DFT results

We ran GGA-PBEsol on the (10-10) wurtzite tin carbide surface in P63mc (15.4 Å film, hydrogen-capped) and found that its distance between the film's outermost nuclei other than H is 13.30 Å and its shortest distance between two atoms other than H is 2.157 Å.
We ran GGA-PBEsol on monoclinic Ag2Co2CuIr7 in Pm and found that its energy of formation is 0.18 eV/atom.
We ran SCAN on the (0 1 0) orthorhombic Cd2MgS3 surface in Imm2 (18.4 Å film) and found that its calculated band gap is 2.33 eV.
We ran GGA-PBEsol on the As_S defect in rhombohedral ordered ZnS0.5Se0.5 in R3m (1 in 7) (remark: doubtful: the moment doesn't fit the electron count, so bands are partly filled on this k-mesh) and found that its net spin moment of the cell is 0.776 μB and its largest spin moment on one atom is 0.141 μB.